BeZn3TeS3 [Cm] by GGA-PBEsol -> volume per atom 19.7 Å^3/atom
inverse Heusler Mn2RuSn, -1% biaxial strain parallel to (111) by GGA-PBEsol (remark: doubtful) -> net spin moment 0.50 Bohr magnetons per atom
SSe2TeZn4 [Cm, monoclinic] by r2SCAN meta-GGA -> ΔHf -0.77 eV atom⁻¹
AlInGa4P4Sb2 [C2] by HSE06 hybrid DFT -> Γ-point frequency of the computational cell's topmost phonon branch 406.7 cm^-1, enthalpy of mixing ΔH_mix from the Imm2 end members InGa2P2Sb and AlGa2P2Sb -0.158 meV per atom
HfS2Se2Sn [Cm, monoclinic], ε_[001] = -3%, uniaxial by rVV10 (remark: without LO-TO splitting) -> highest phonon wavenumber at q = 0 (without LO–TO splitting) 302 cm^-1
Sc2InAlN4 [Pm] by WC -> volume per atom 13.5 Å^3/atom
HfS4Se2Sn2 [Cm, monoclinic] by r²SCAN+D3(BJ) -> average distance from Sn to its 6 nearest neighbors 2.606 Å, average distance from Hf to its 6 nearest neighbors 2.622 Å
LaNi2ScSn2 [P-3m1, trigonal] by GGA-PBEsol -> calculated band gap Eg 0.00 eV
Cd2Zn3O5 [R3m], on the lattice of Mg2Zn3O5 by PBE0 -> calculated band gap Eg 2.18 eV [measured: Cd0.4Zn0.6O (alloy, wurtzite, P63mc): optical gap = 2.95 eV (direct, electrodeposited polycrystalline film, optical transmission)]
Cd4SSe3 [R3m, rhombohedral], +2% biaxial strain parallel to (0001) by DFT-LDA (remark: without LO-TO splitting) -> highest phonon wavenumber at q = 0 (without LO–TO splitting) 275 cm^-1
Hf3Si4C7 [R3m] by SevenNet-0 (machine-learned potential) -> volume per atom 12.6 Å^3/atom
FeMnNi [I4mm, tetragonal] by GGA-PBEsol (remark: doubtful) -> elastic stiffness c12 41.16 GPa, elastic stiffness c13 156.6 GPa, elastic stiffness c33 332.6 GPa, elastic stiffness c44 177.8 GPa, maximum local spin moment 1.697 μ_B, Poisson's ratio νH in the Hill approximation 0.254
CrMoN [P4/nmm, tetragonal] by RPA@r²SCAN -> ΔHf -0.27 eV atom⁻¹
Br2Cl2Rb2Zn [I4/mmm, tetragonal] by MACE-MPA-0 (machine-learned potential) -> volume per atom 31.9 Å^3/atom
Co3Fe2Ge [P-3m1, trigonal], ε_[0001] = -1%, uniaxial by rev-vdW-DF2 -> net spin moment 1.64 Bohr magnetons per atom
B2 AlIr, ε_[001] = -1.5%, uniaxial by GGA-PBEsol (remark: without LO-TO splitting) -> highest phonon wavenumber at q = 0 (without LO–TO splitting) 298 cm^-1